NH2/H-terminated Si(100)-(2×1) (one of each per dimer, all NH2 on the same side of the dimer row), band of the symmetric N-H stretch of NH2 bonded to Si (4 modes per cell) at the reacting site before the step N-H* + HfCl4 → N-HfCl3* + HCl, 1.2 nm² per periodic cell; PBEsol; average length of the bonds undergoing the stretching vibration 1.024 Å
the gas-phase dissociative ionization e⁻ + BH2(tBu) → BH(tBu)⁺ (rearranged) + H + 2 e⁻; r2SCAN-D4//ωB97X-D3(BJ) (remark: not checked against measurements); Eth (thermochemical, 0 K) 9.98 eV
GaAs(110) + 11.8 Cl/nm² (adsorbed on the bare surface), 1.35 nm² slab cell; r2SCAN+rVV10 (remark: a rebuilt layer, which a real surface needn't reach; this method missed its lab check on level shifts); modification-induced vacuum level shift, measured against the potential deep inside the slab 1.28 eV
monoclinic hafnia, N_O–N_O center, defect charge +3, O site with CN = 3, C1 point symmetry; HSE06 at r2SCAN's lattice; N–N bond length at the defect 1.167 Å
bare (110) face of NiAl, surface Al atom (bonded to 6 Ni and 3 Al, and to O of the adsorbate; 0.1 Å above the adsorbate-free surface's top heavy atom) beside intact adsorbed COS, coverage 1.08 × 10¹⁴ cm⁻²; r2SCAN ΔSCF on r2SCAN+rVV10 geometries (remark: its lab check passed, but had no case like this; at best metastable, as a reacted form is lower); Al 2p3/2 binding energy shift relative to the substrate peak 0.55 eV; initial-state Al 2p3/2 chemical shift referenced to the substrate signal 0.51 eV; screening component of the substrate-referenced aluminum 2p3/2 binding-energy shift 0.04 eV
Al(CH3)(ads) → Al(ads) + CH3(ads) on IrAl(110) with mixed Al/Ir termination; optB88-vdW//rev-vdW-DF2 (remark: the same calculation in rev-vdW-DF2 missed its lab check; the barrier may be too low, as DFT didn't follow the whole path); Ea from the adsorbed reactant 1.64 eV
cluster of 6 Ni atoms on graphene, most favorable lying-down configuration; r2SCAN+rVV10; minimum Ni–Ni distance within the cluster 2.29 Å; shortest adsorbate–C(surface) distance 2.07 Å; sum of the Bader charges of the cluster atoms 1.08 e; net Hirshfeld spin moment of the cluster 4.4 μB; adhesion energy relative to the free cluster frozen in its supported geometry (positive = bound) 1.78 eV
gaseous GaH2(NEt2)⁻, doublet, anion of: (diethylamido)dihydridogallium; ωB97X-D3(BJ) (remark: the ion is at best metastable); Hirshfeld charge of the gallium atom -0.08 e; net Hirshfeld charge on each monatomic H ligand of the central Ga -0.21 e; total Hirshfeld charge of the N(C2H5)2 fragment -0.50 e; Hirshfeld atomic spin population of gallium 0.73; Hirshfeld Nα − Nβ for each terminal H on the central Ga 0.05; Hirshfeld spin population on the NEt2 ligand 0.16
bare Cu(111) slab, reaction [C4H9O3P]H* + RuO4 → [C4H9O3P]RuO3(OH)* at a full inhibitor layer of butylphosphonic acid (bound by BuPO3H2 → PC4H10O3* + ½ H2; 5.4 per nm²), less one molecule per cell,, 10 Pa gas pressure, 1.48 nm² cell; transition-state theory on r2SCAN+rVV10 (remark: not checked against measurements; from a constrained structure, not a true saddle; its electronic state is in doubt; the adsorbed precursor is ionized, so this holds only at about one per cell; the rate leaves out the wait in a deeper state, so may be far too fast; the reference layer relaxed to a lower form; the top may be a constrained point on the way into the layer; with estimated vibrations); log10(r_net / s⁻¹) per site at 150 °C, competing reactions neglected 3.7; log10(r_net / s⁻¹) per site at 250 °C, competing reactions neglected 3.2; log10(r_net / s⁻¹) per site at 350 °C, competing reactions neglected 2.8
H-terminated Si(001)-(2×1) with one subsurface C atom directly below the reaction site, reaction SiCl2(g) + H* → SiHCl2* (insertion in a surface bond) at a surface Si atom, in-plane supercell area 2.36 nm²; r2SCAN+rVV10 (remark: not checked against measurements); adsorption energy of the reactant before it reacts (negative values mean binding) -0.57 eV; E_rxn (product vs. separated reactants) -1.94 eV
borophosphosilicate glass with three B and two P to 14 Si (modelled as Si28B6P4O75), reaction Si-O + NH3 → Si-NH2 + H-O of one molecule with one Si-O bond, at one 1.64 Å bond picked as typical, with the attacked Si bonded to 4 O, and the leaving O to 2 Si at an angle of 128° to the bond; PBE0-D3(BJ) on r2SCAN+rVV10 geometries (remark: the same calculation in r2SCAN+rVV10 missed its lab check on reaction energies; the glass is a bond-switching model); energy of reaction from the separated gas molecule and glass, negative when energetically favored 0.75 eV
RuAl (space group Pm-3m), Mn on Al's site; r2SCAN (remark: not checked against measurements); formation energy relative to the most stable Mn site in the extreme Ru-rich limit, where a native defect has zero formation energy 0.00 eV; formation energy relative to the most stable Mn site in the extreme Al-rich limit, where a native defect has zero formation energy 0.82 eV; ΔEf relative to the most stable Mn site (midpoint chemical potentials) 0.00 eV
w-Al0.67Sc0.33N(0001) capacitor (Al(111) electrodes, shorted, V = 0), 12 cation planes thick, ordered alloy with zigzag chains of the rarer cation, fcc Al strained to fit the film, abrupt single-domain model, at the interface that the polarization points away from; r2SCAN+rVV10 (remark: not checked against measurements; an electrode reconstructed); d(outermost film cations–first electrode plane) 2.59 Å; first-layer buckling of the electrode 0.89 Å; Bader charge per unit area of the electrode half nearer the interface 5.66 e/nm²; mean QTAIM charge of the outermost N atoms in the film -2.29 e; maximum N–cation rumpling at the film's termination (positive for N outward) 0.57 Å
SiH3N(CH3)2 + N2H4 → SiH3NHNH2 + HN(CH3)2 (gas-phase protonolysis); transition-state theory with Eckart tunneling on ωB97M-V//ωB97X-D3(BJ) (remark: this method missed its lab check on rates); log10 rate constant (cm3 molecule-1 s-1, 100 °C, high-P limit) -28.1; log10 rate constant (cm3 molecule-1 s-1, 200 °C, high-P limit) -25.4; log10 rate constant (cm3 molecule-1 s-1, 300 °C, high-P limit) -23.6; log10 rate constant (cm3 molecule-1 s-1, 400 °C, high-P limit) -22.2
a regular Hf-O bond near the interface of amorphous HfO2 on amorphous InGaZn4O7, 1.7 Å into the amorphous HfO2 from interface 2, total charge 0, reaction: among the atoms of Hf-O + HF, a step that breaks In-F, Zn-F, Hf-O, Hf-O and O-H and forms Zn-O, O-H, Hf-F and Hf-F; HSE06 (remark: one path at one site in one model; a more direct path may be much lower; not checked against measurements); forward reaction barrier 2.05 eV; back-reaction barrier, Eb,rev 1.02 eV
F⁻-induced Sn–O bond scission in the SnO2 model cluster Sn(OH)3-OSn(OH)3 in water, 3 further explicit waters, etchant at 1 mol/L, a second alternative to the lowest path found, a path on which the metal first binds the new group; r2SCAN-D4/SMD//B3LYP-D4 (remark: this method missed its lab check; the metal has fewer neighbors than in many solids, so may react far more easily than its film; the metal may hold too few waters; ωB97M-V's barriers on metals are below measured ones; forms with a further bridge, which can be much lower, were left out); free energy of activation ΔG_act (25 °C, max. rise from reactants or any prior minimum) 51.1 kJ/mol
Si–N bond cleavage in Si(NH2)3-N(SiH3)2 (silicon nitride cluster model) via acid hydrolysis with aqueous H3O⁺, 3 added explicit waters, c(etchant) = 1 mol/L, along the associative path; B3LYP-D4/C-PCM (remark: this method missed its lab check; probably overstates the barrier, as another protonated group would leave first; ωB97M-V's Si-N barriers are far below those from measured etch rates); ΔG at 25 °C from the lower to the upper of the two points defining the ωB97M-V barrier 75.2 kJ/mol
amorphous oxide of In and Ga in the atomic ratio 3:1, In atom (bonded to 5 O and 1 H; to 5 O without the defect; 2.09 Å from the defect) at an O vacancy holding one H (charge +1; as H on metal; the missing O was bonded to 4 In; nearest metals In at 2.1 Å, In at 2.2 Å, In at 2.3 Å, In at 3.0 Å and Ga at 3.3 Å); r2SCAN (remark: not checked against measurements; a learned potential made the glass; without the cell's charged background, about 0.2 eV higher per unit of positive charge; with the core hole its sign may differ); In 1s binding energy shift without final-state effects, relative to the In average in the defect-free film 0.26 eV; defect-induced initial-state shift in the In 1s binding energy of the same atom 0.02 eV
amorphous oxide with a metal composition of In:Ga:Zn = 1:1:4, O atom (bonded to 1 Ga and 3 Zn at 1.91 to 2.13 Å), defect-free quenched configuration #4; r2SCAN (remark: such values missed their lab check; a learned potential made the glass); ¹⁷O quadrupole coupling constant (C_Q) 3.04 MHz; electric-field-gradient (EFG) asymmetry η 0.05
CH2 on unpassivated, bare Co(0001), associative (non-dissociative) adsorption at 1.19 nm⁻²; RPBE (remark: the same calculation in r2SCAN+rVV10 missed its lab check); adsorption energy, negative when adsorption is favourable -3.55 eV
single W adatom on a free-standing pristine 1T-PtSe2 monolayer, at the site where it adsorbs; r2SCAN+rVV10; QB(W) 1.42 e; W magnetic moment (Hirshfeld) 1.02 μB; total spin magnetic moment 2 μB; shortest W-Pt distance 2.35 Å; shortest W-Se distance 2.40 Å
Mg on Ga's site with added H near the interface of amorphous HfO2 on amorphous InGa3Zn2O8, 2.9 Å into the amorphous InGa3Zn2O8 from interface 1; r2SCAN (remark: one site in one model; not checked against measurements); binding energy (positive if bound) relative to interstitial H 4.9 Å into the amorphous InGa3Zn2O8, Fermi level at the VBM of amorphous InGa3Zn2O8 0.05 eV; Eb (positive if bound) vs. interstitial H 4.9 Å into amorphous InGa3Zn2O8, EF at mid-gap of amorphous InGa3Zn2O8 0.50 eV; E_bind (> 0 if bound) relative to interstitial H 4.9 Å into amorphous InGa3Zn2O8, EF at CBM (a-InGa3Zn2O8) 0.50 eV
gas-phase reaction Nb(SiH3)Cl4 → NbCl4 + SiH3; a collision-limit estimate on PBE0-D3(BJ) (remark: not checked against measurements); upper-bound log10 k(p→∞) at 200 °C, with k in s⁻¹ 3.1; upper-bound log10 k(p→∞) at 300 °C, with k in s⁻¹ 5.7; upper-bound log10 k(p→∞) at 400 °C, with k in s⁻¹ 7.5
wurtzite beryllia, Mo_i; HSE06 (remark: a lower state may be missing; less sure for a partly filled d or f shell; the host's gap may be too narrow; this method missed its lab check); (2+/3+) CTL above the VBM 3.70 eV; (2+/3+) CTL below the CBM 5.87 eV; (+/2+) CTL above the VBM 4.60 eV; (+/2+) CTL below the CBM 4.97 eV; (0/+) CTL above the VBM 6.11 eV; (0/+) CTL below the CBM 3.45 eV